With ωB97M-V//ωB97X-D3(BJ), we obtain for Co(O)H⁺(g) dissociating from its rearranged geometry to CoO(g) and H⁺(g) (remark: not checked against measurements; unsure, as CCSD(T) disagrees) a 0 K dissociation energy of 9.49 eV.

Calculations on the gas-phase dissociation SiMe2(OMe)⁺ → SiMe2 + OCH3⁺ (rearranged) with ωB97M-V//ωB97X-D3(BJ) (remark: not checked against measurements) yield a 0 K dissociation energy of 4.93 eV.

Calculations on the gas-phase dissociation TaCl4(dmp)⁺ → TaCl3(dmp) + Cl⁺ (dmp: 3-dimethylaminopropyl) with ωB97M-V//ωB97X-D3(BJ) (remark: not checked against measurements; the ion is at best metastable) yield a 0 K dissociation energy of 8.45 eV.

With ωB97M-V//ωB97X-D3(BJ), we obtain for the gas-phase dissociation TiCl3(SMe)⁻ → TiCl3 + SMe⁻ (remark: not checked against measurements; unsure, as CCSD(T) disagrees) a 0 K dissociation energy of 3.49 eV.

Calculations on the gas-phase dissociation Mo(NtBu)2(NH2)2⁺ → Mo(NtBu)(NH2)2⁺ + NtBu with ωB97M-V//ωB97X-D3(BJ) (remark: not checked against measurements) yield a 0 K dissociation energy of 3.39 eV.

Calculations on the gas-phase dissociation MoCl2(PMe3)2⁻ → MoCl2(PMe3)⁻ + PMe3 with ωB97M-V//ωB97X-D3(BJ) (remark: not checked against measurements; a ground state's spin is unsure) yield a 0 K dissociation energy of 1.20 eV.

Calculations on CH₃ loss from the weakly bound gas-phase complex C₂H₅I⁻ to give CH₂I⁻ (parent molecule: iodoethane) with ωB97M-V//ωB97X-D3(BJ) (remark: not checked against measurements) yield a 0 K dissociation energy of 3.50 eV.

Calculations on the gas-phase dissociation Ni(EtCp)F⁻ → Ni(EtCp) + F⁻ with ωB97M-V//ωB97X-D3(BJ) (remark: not checked against measurements; the double hybrid and the other functionals disagree) yield a 0 K dissociation energy of 3.05 eV.

Calculations on loss of Br⁻ from gaseous SnCl₃Br⁻ to give SnCl₃ with ωB97M-V//ωB97X-D3(BJ) (remark: not checked against measurements) yield a 0 K dissociation energy of 2.23 eV.

With ωB97M-V//ωB97X-D3(BJ), we obtain for the gas-phase dissociation Al(vinyl)Cl⁺ → Al(vinyl)⁺ + Cl (remark: not checked against measurements) a 0 K dissociation energy of 4.41 eV.

With ωB97M-V//ωB97X-D3(BJ), we obtain for the gas-phase dissociation H2O2⁺ → HO2 + H⁺ (parent molecule: hydrogen peroxide) (remark: not checked against measurements) a 0 K dissociation energy of 6.58 eV.

Calculations on the gas-phase dissociation InMe(SiH3)⁻ → InMe⁻ + SiH3 with ωB97M-V//ωB97X-D3(BJ) (remark: not checked against measurements) yield a 0 K dissociation energy of 2.65 eV.

With ωB97M-V//ωB97X-D3(BJ), we obtain for the gas-phase dissociation SnHEt2⁻ → SnEt2 + H⁻ (remark: not checked against measurements) a 0 K dissociation energy of 2.89 eV.

With ωB97M-V//ωB97X-D3(BJ), we obtain for the gas-phase dissociation Au(NH3)⁻ (in loosely held pieces) → Au⁻ + NH3 (remark: not checked against measurements; unsure, as CCSD(T) disagrees) a 0 K dissociation energy of 0.29 eV.

With ωB97M-V//ωB97X-D3(BJ), we obtain for the gas-phase dissociation SeCl(SH)⁻ → Se(SH) + Cl⁻ (remark: not checked against measurements) a 0 K dissociation energy of 0.62 eV.

Calculations on the gas-phase dissociation SiMeEt⁺ → SiEt + CH3⁺ with ωB97M-V//ωB97X-D3(BJ) (remark: not checked against measurements) yield a 0 K dissociation energy of 5.33 eV.

With ωB97M-V//ωB97X-D3(BJ), we obtain for the gas-phase dissociation TaCl3(NMe2)⁺ → TaCl2(NMe2)⁺ + Cl (remark: not checked against measurements) a 0 K dissociation energy of 4.62 eV.

Calculations on the CF₂CHO⁻ + F dissociation channel of isolated CF₃CHO⁻ (parent molecule: trifluoroacetaldehyde) with ωB97M-V//ωB97X-D3(BJ) (remark: not checked against measurements) yield a 0 K dissociation energy of 3.64 eV.

Calculations on the decomposition of gaseous ZnCl₂(OH₂)⁻ (loosely associated fragments) into neutral ZnCl(OH₂) and the Cl⁻ anion with ωB97M-V//ωB97X-D3(BJ) (remark: not checked against measurements) yield a 0 K dissociation energy of 2.00 eV.

Calculations on the gas-phase dissociation SiF3(OEt)⁺ → SiF2(OEt) + F⁺ with ωB97M-V//ωB97X-D3(BJ) (remark: not checked against measurements) yield a 0 K dissociation energy of 13.73 eV.

With ωB97M-V//ωB97X-D3(BJ), we obtain for the dissociation of gaseous TiCl₃(OCH₂CF₃)⁻ into TiCl₃⁻ and OCH₂CF₃ (remark: not checked against measurements) a 0 K dissociation energy of 4.44 eV.

Calculations on the gas-phase dissociation Si(O)MeCl⁻ → SiOCl⁻ + CH3 with ωB97M-V//ωB97X-D3(BJ) (remark: not checked against measurements) yield a 0 K dissociation energy of 1.45 eV.

With ωB97M-V//ωB97X-D3(BJ), we obtain for the gas-phase dissociation Ru(EtCp)Et⁻ → Ru(EtCp) + C2H5⁻ (remark: not checked against measurements) a 0 K dissociation energy of 3.79 eV.

Calculations on the gas-phase dissociation Nb(vinyl)F4⁻ → Nb(vinyl)F3 + F⁻ with ωB97M-V//ωB97X-D3(BJ) (remark: not checked against measurements) yield a 0 K dissociation energy of 3.78 eV.